First-principles data

crystal	space group	case	observed	functional	remark	result
Al7Ir8Mg	R-3m	-	-	DFT-r2SCAN	-	net spin moment 0.0 μB/atom
CrMoO4	Cmmm	-	-	DFT-r2SCAN	-	density 5.65 g/cc; ΔE vs. competing phases 17 meV/atom; cohesive energy per atom 5.66 eV atom⁻¹
BeHg2Te3	Cc	-	-	DFT-r2SCAN	-	formation enthalpy -0.3 eV atom⁻¹
Bi4Ni4O11	Pnma	-	-	r2SCAN+U	-	net spin moment 0.0 μB/atom
Ir2NiO6	P4_2/mnm	-	-	DFT-r2SCAN	the magnetic order is undecided	net spin moment 0.2 μB/atom
CrTaO4 (chromium tantalate)	P2/c	-	-	derived from displacements and Berry phases for the dielectric response (r2SCAN+U)	-	wavenumber of the lowest infrared-active vibration 192 cm^-1
BiMnO5Ti	Pbam	temperature: 300	-	Boltzmann equation in r2SCAN+U	-	mean fractional linewidth ⟨Γ/ω⟩ at T = 300 K from the r2SCAN+U phonon Boltzmann equation 3.63 %; relative contribution of phonon coherences to the lattice thermal conductivity at 300 K (BTE, r2SCAN+U) 25.85 %
LiS7Zr4	R3m	-	-	r2SCAN+rVV10	-	K0 49 GPa
AsCsCu2O4	I-42d	-	-	r2SCAN+U	-	formation enthalpy -1.3 eV atom⁻¹
Mg2AgB3	Cmcm	(130) surface	-	DFT-r2SCAN	-	γ_surf 1.4 J/m2
InKTe	Pnma	(1 0 1) surface	-	DFT-r2SCAN	-	valence band maximum below the vacuum level 3.4 eV
GaIn3LiP3STe	Imm2	-	-	r2SCAN+rVV10	-	shear modulus G 25 GPa; Young's modulus E 65 GPa
As6BeZn8	Cmm2	-	-	DFT-HSE06	-	calculated energy gap 0.6 eV
TiS2 (titanium disulfide)	R-3m	(0001) surface	-	r2SCAN+D4	-	valence band maximum below the vacuum level 6.1 eV
DyMg2Rh3	I4/mmm	-	-	DFT-r2SCAN	-	density 8.79 g/cc; ΔE vs. competing phases 9 meV/atom; total density of states (TDOS) at EF 0.43 per eV per atom
CdP2 (cadmium diphosphide)	Pna2_1	-	CdP2 (phase not stated): band gap 2.02 eV	HISS	-	band gap calculated with HISS 2.38 eV; calculated HISS minimum direct gap minus fundamental gap 0.37 eV